First-principles data

At the DFT-PBE level, VCrSe2 (space group C2/m) (+1.2% uniaxial strain along [010]) shows a magnetic moment of 0.00 Bohr magnetons per atom.
At the HSEsol level, TaVSn2S6TeSe (space group P3m1) (+2.4% biaxial strain in the (0001) plane, other dimensions held) shows a magnetic moment of 0.13 Bohr magnetons per atom.
At the DFT-PBEsol level, Pr2S2Te (space group I4/mmm) (at 2 GPa) shows a magnetic moment of 0.80 Bohr magnetons per atom.
According to PBE+U, monoclinic CrNaS2O8 (space group C2/m, no. 12) has a magnetic moment of 0.25 Bohr magnetons per atom.